First-principles data

orthorhombic GaMnGeO5 (Pnnm)
functional: r2SCAN+U
B_0: 121 GPa

orthorhombic TiSc2O5 (Pnma)
functional: DFT (r2SCAN)
B_0: 181 GPa

tetragonal AuGdTe2 (P-421m)
functional: r2SCAN+rVV10
B_0: 49 GPa

rhombohedral La3O3Se (R-3)
functional: r2SCAN+rVV10
B_0: 87 GPa

double perovskite barium lutetium tantalate
functional: DFT (r2SCAN)
B_0: 157 GPa

trigonal GaSiO3 (P-31m)
functional: r2SCAN+rVV10
B_0: 162 GPa

rhombohedral Ca3Al2O6 (C3A) (R-3)
functional: r2SCAN+rVV10
B_0: 116 GPa

orthorhombic ordered Sr0.75Ca0.25S (Cmmm)
functional: DFT (r2SCAN)
B_0: 54 GPa

monoclinic ordered Ta0.5Nb2.5C2 (C2/m)
functional: DFT (r2SCAN)
B_0: 251 GPa

hexagonal In5Ba (P6/mmm)
functional: DFT (r2SCAN)
B_0: 34 GPa

AgCuAl2S4 (I-42m)
functional: r2SCAN+rVV10
B_0: 84 GPa

TbCuAsH (P4/nmm)
functional: DFT (r2SCAN)
B_0: 96 GPa